DFT results

- CsIn$_3$Cl$_8$ (space group P$\bar{3}$m1): r2SCAN+rVV10 mean electron effective mass 0.53 electron masses
- K$_2$NaCrH$_6$ (space group Fm$\bar{3}$m): DFT (r2SCAN) mean electron effective mass 0.87 electron masses
- novgorodovaite (Ca$_2$(C$_2$O$_4$)Cl$_2$·2H$_2$O): DFT (r2SCAN) mean electron effective mass 4.00 electron masses
- Ca$_6$RuN$_5$ (space group Cmcm): DFT (r2SCAN) mean electron effective mass 3.00 electron masses
- PbMn(SeO$_4$)$_2$ (space group R32): r2SCAN+U mean electron effective mass 0.66 electron masses
- BF3 (space group P21/c): r2SCAN+rVV10 mean electron effective mass 0.66 electron masses
- In$_2$WO$_6$ (space group P2$_1$2$_1$2$_1$): DFT (r2SCAN) mean electron effective mass 2.60 electron masses
- FeB$_2$ (space group Pnma): DFT (r2SCAN) mean electron effective mass 1.20 electron masses
- AgCuF$_4$ (space group C2/c): DFT (r2SCAN) mean electron effective mass 2.00 electron masses
- HgUI6 (space group P-1): r2SCAN+rVV10 mean electron effective mass 48.00 electron masses
- Cs2TaSeCl5 (space group I4mm): r2SCAN+rVV10 mean electron effective mass 2.30 electron masses
- Rb$_2$BaThO$_4$ (space group P2/m): DFT (r2SCAN) mean electron effective mass 0.60 electron masses
- TlCuNpTe$_3$ (space group Cmcm): r2SCAN+rVV10 mean electron effective mass 3.00 electron masses
- Ag$_3$PO$_4$ (space group C2/c): DFT (r2SCAN) mean electron effective mass 0.58 electron masses
- SrLaFeO4 (space group I4mm): r2SCAN+U mean electron effective mass 8.50 electron masses
- MgGa$_2$Te$_4$ (space group I$\bar{4}$2m): r2SCAN+rVV10 mean electron effective mass 0.18 electron masses